DFT results

compound; functional; remark; result
ferroelectric orthorhombic ZrO2(210)/hexagonal AgCoO2(0001) interface; r²SCAN+rVV10; -; "work of separation (WoS) 1.29 J/m2; minimum distance across the interface d_min 2.05 Å; dipole-induced potential shift at the interface -0.868 eV"
α-Al(111)/orthorhombic GeAsSe(001) stack, lattice match 2; r²SCAN+rVV10 with HSE06 band edges; this method failed a lab check: a barrier's change between two metals on one substrate; "n-type barrier height 0.921 eV; p-type barrier height 1.36 eV"
P-43m Cu3NbS4(100) on P63mc GaN(11-20); r²SCAN+rVV10 with HSE06 band edges; -; "VBO (Cu3NbS4 relative to GaN) -0.595 eV; CBO (Cu3NbS4 relative to GaN) -1.22 eV"
BaSnxTi1−xO3 (x = 0.25)/KxNa1−xTaO3 (x = 0.5) interface grown on BaSn0.25Ti0.75O3(001); a dielectric-dependent hybrid with spin–orbit coupling; this method failed a lab check: barrier for electrons; CBO (K0.5Na0.5TaO3 relative to BaSn0.25Ti0.75O3) 0.301 eV